| Crystal | Case | Method | Interatomic distance between bonded Ir and O atoms [angstrom] | Minimum bond distance r_min(Ir–Ir) [angstrom] | Largest bond length d(Ir–Ir) [angstrom] | d(Ir–S_ads) [angstrom] |
|---|---|---|---|---|---|---|
| Ir(111), with a quarter layer of O in fcc hollows (2×2) | surface Ir atom (bonded to O and 9 Ir, and to S of the adsorbate; 1.1 Å below the adsorbate-free surface's top heavy atom; one of 2 alike) beside adsorbed atomic S, coverage 0.98 per nm² | r2SCAN+rVV10 | 2.07 | 2.65 | 2.89 | 2.30 |